Calculated properties

Task: estimate the r2SCAN result for CoMn₂Sb [Imm2, orthorhombic].
Answer: bulk modulus K 80 GPa